First-principles data

Within hybrid DFT (HSE06), LaSeO3F(010) surface (P2_1/m, no. 11) (3.7-Å-thick slab) is found to have a ⟨dNN⟩ of 1.914 Å, a separation of the film's two opposite outermost atomic planes of 2.507 Å and a shortest interatomic distance of 1.694 Å. Hf4C3N(110) surface (P4/mmm, no. 123) (11.4-Å-thick slab) was studied in DFT (r2SCAN), where its ⟨dNN⟩ equals 2.235 Å, its separation of the film's two opposite outermost atomic planes equals 9.275 Å and its shortest interatomic distance equals 2.138 Å. Mg3LaY2Ir3(010) surface (Amm2, no. 38) (18.8-Å-thick slab) was studied in DFT (r2SCAN), where its ⟨dNN⟩ equals 2.777 Å, its separation of the film's two opposite outermost atomic planes equals 17.51 Å and its shortest interatomic distance equals 2.656 Å. Within DFT (PBEsol), the (11-20) surface of MoCrC (P3m1) (5.9 Å film) is found to have a ⟨dNN⟩ of 1.948 Å, a separation of the film's two opposite outermost atomic planes of 4.523 Å and a shortest interatomic distance of 1.873 Å.